{"formula": "a-Al2O3 with an OH site density of 7.2 sites/nm²", "case": "reaction C3H9OSi* + H2 → C3H10OSi + H* at a full inhibitor layer of (diethylamino)trimethylsilane (bound by SiMe3(NEt2) + H* → SiC3H9* + C4H11N; 2.7 per nm²), supercell area of 1.11 nm²", "xc": "r²SCAN+rVV10", "remark": "one patch of a glass that a learned potential made; the slab has a lower form", "length of the new H-Al bond in the product [Å]": 1.68}
{"formula": "clean Al-adatom AlN(000-1)-(2×2) surface", "case": "reaction H2(g) → H* + H* (dissociative adsorption; H goes to the Al adatom and H to the N rest atom) at an adatom and the nearest rest atom (bare Al and bare N), surface supercell of 1.00 nm²", "xc": "r²SCAN+rVV10", "length of the new H-Al bond in the product [Å]": 1.58, "length of the new H-N bond in the product [Å]": 1.02}